First-principles data

Calculations on one Ne atom in amorphous GeS2 (at one cell's bottleneck, in a ring of 9 Ge and 9 S atoms, centred 2.63 Å from the nearest atom of the undisturbed glass, closest contact Ne to S 2.94 Å) with r²SCAN+rVV10 (remark: not checked against measurements; a learned potential made the glass) yield a permeation barrier (highest point on the lowest-barrier path through the glass, relative to the free gas) of 0.08 eV, an ETS − E_min for diffusion (TS: highest point of the easiest path through the glass, min: lowest-energy site) of 0.21 eV and a zero-point energy correction to the permeation barrier of 0.02 eV.
With rev-vdW-DF2 on r²SCAN+rVV10 geometries, we obtain for one triplet O2 molecule in borophosphosilicate glass with three B and two P to 14 Si (modelled as Si28B6P4O75) (at one cell's bottleneck, in a ring of 5 Si, 3 B, 2 P and 10 O atoms, centred 2.05 Å from the nearest atom of the undisturbed glass, closest contact O to B 2.48 Å) (remark: not checked against measurements; the glass is a bond-switching model; the search can miss sites where the gas takes an electron or reacts) a permeation barrier (highest point on the lowest-barrier path through the glass, relative to the free gas) of 0.94 eV and an ETS − E_min for diffusion (TS: highest point of the easiest path through the glass, min: lowest-energy site) of 1.16 eV.
With PBE0-D3(BJ) on r²SCAN+rVV10 geometries, we obtain for one H2 molecule in amorphous GeSe (at one cell's bottleneck, in a ring of 9 Ge and 4 Se atoms, centred 1.87 Å from the nearest atom of the undisturbed glass, closest contact H to Se 2.27 Å) (remark: not checked against measurements; a learned potential made the glass) a permeation barrier (highest point on the lowest-barrier path through the glass, relative to the free gas) of 0.65 eV and an ETS − E_min for diffusion (TS: highest point of the easiest path through the glass, min: lowest-energy site) of 0.68 eV.
With PBE0-D3(BJ) on r²SCAN+rVV10 geometries, we obtain for one H2 molecule in GeSe2 with an amorphous structure (remark: not checked against measurements; a learned potential made the glass) a permeation energy barrier ΔE_perm (top of the easiest pathway through the glass, with the free gas as zero), median value for 5 cells of 0.22 eV and a migration barrier from the lowest-energy site to the highest saddle point on the most favorable path through the glass, median across 5 simulation cells of 0.37 eV.
With rev-vdW-DF2 on r²SCAN+rVV10 geometries, we obtain for one HF molecule in borosilicate glass with four B to 15 Si (modelled as Si30B8O72) (at one cell's bottleneck, in a ring of 6 Si, 1 B and 7 O atoms, centred 2.13 Å from the nearest atom of the undisturbed glass, closest contact H to O 1.59 Å) (remark: not checked against measurements; the glass is a bond-switching model; one of the path's saddles is unconfirmed, so the barrier may be too low) a permeation barrier (highest point on the lowest-barrier path through the glass, relative to the free gas) of 0.11 eV and an ETS − E_min for diffusion (TS: highest point of the easiest path through the glass, min: lowest-energy site) of 0.59 eV.
With r²SCAN on r²SCAN+rVV10 geometries, we obtain for one Cl2 molecule in SiO2 glass of ordinary density modelled by the bond-switching method (at one cell's bottleneck, in a ring of 7 Si and 7 O atoms, centred 2.54 Å from the nearest atom of the undisturbed glass, closest contact Cl to O 2.61 Å) (remark: not checked against measurements; the glass is a bond-switching model) a permeation barrier (highest point on the lowest-barrier path through the glass, relative to the free gas) of 1.73 eV and an ETS − E_min for diffusion (TS: highest point of the easiest path through the glass, min: lowest-energy site) of 1.97 eV.
With r²SCAN+rVV10, we obtain for one He atom in CaMgSi2O6 with an amorphous structure (at one cell's bottleneck, in a ring of 2 Mg, 3 Si and 5 O atoms, centred 1.86 Å from the nearest atom of the undisturbed glass, closest contact He to O 2.12 Å) (remark: not checked against measurements; a learned potential made the glass) a permeation barrier (highest point on the lowest-barrier path through the glass, relative to the free gas) of 1.05 eV, an ETS − E_min for diffusion (TS: highest point of the easiest path through the glass, min: lowest-energy site) of 0.96 eV and a zero-point energy correction to the permeation barrier of 0.07 eV.
With r²SCAN on r²SCAN+rVV10 geometries, we obtain for one H2 molecule in amorphous Sc2O3 (at one cell's bottleneck, in a ring of 4 Sc and 4 O atoms, centred 1.71 Å from the nearest atom of the undisturbed glass, closest contact H to O 1.76 Å) (remark: not checked against measurements; a learned potential made the glass; for the intact gas, which may also react with the glass) a permeation barrier (highest point on the lowest-barrier path through the glass, relative to the free gas) of 1.91 eV and an ETS − E_min for diffusion (TS: highest point of the easiest path through the glass, min: lowest-energy site) of 1.31 eV.
With PBE0-D3(BJ) on r²SCAN+rVV10 geometries, we obtain for one Ar atom in Y2Si2O7 with an amorphous structure (at one cell's bottleneck, in a ring of 2 Y, 3 Si and 5 O atoms, centred 1.6 Å from the nearest atom of the undisturbed glass, closest contact Ar to O 2.55 Å) (remark: not checked against measurements; a learned potential made the glass; bonds of the glass change; a lower path may be missing) a permeation barrier (highest point on the lowest-barrier path through the glass, relative to the free gas) of 3.12 eV and an ETS − E_min for diffusion (TS: highest point of the easiest path through the glass, min: lowest-energy site) of 2.60 eV.
With PBE0-D3(BJ) on r²SCAN+rVV10 geometries, we obtain for one He atom in Hf2Si2O5N2 with an amorphous structure (at one cell's bottleneck, in a ring of 3 Hf, 2 Si, 2 N and 3 O atoms, centred 1.93 Å from the nearest atom of the undisturbed glass, closest contact He to O 2.08 Å) (remark: not checked against measurements; a learned potential made the glass) a permeation barrier (highest point on the lowest-barrier path through the glass, relative to the free gas) of 0.81 eV and an ETS − E_min for diffusion (TS: highest point of the easiest path through the glass, min: lowest-energy site) of 0.83 eV.
With PBE0-D3(BJ) on r²SCAN+rVV10 geometries, we obtain for one N2 molecule in amorphous Zr2Al2O7 (at one cell's bottleneck, in a ring of 3 Al, 2 Zr and 5 O atoms, centred 1.45 Å from the nearest atom of the undisturbed glass, closest contact N to O 2.20 Å) (remark: not checked against measurements; a learned potential made the glass; bonds of the glass change; for the intact gas, which may also react with the glass; a lower path may be missing) a permeation barrier (highest point on the lowest-barrier path through the glass, relative to the free gas) of 5.16 eV and an ETS − E_min for diffusion (TS: highest point of the easiest path through the glass, min: lowest-energy site) of 4.13 eV.
With PBE0-D3(BJ) on r²SCAN+rVV10 geometries, we obtain for one H2 molecule in In2O3 with an amorphous structure (at one cell's bottleneck, in a ring of 3 In and 3 O atoms, centred 1.81 Å from the nearest atom of the undisturbed glass, closest contact H to O 1.71 Å) (remark: not checked against measurements; a learned potential made the glass; for the intact gas, which may also react with the glass; the barrier is only a lower bound for its path) a permeation barrier (highest point on the lowest-barrier path through the glass, relative to the free gas) of 2.32 eV and an ETS − E_min for diffusion (TS: highest point of the easiest path through the glass, min: lowest-energy site) of 1.79 eV.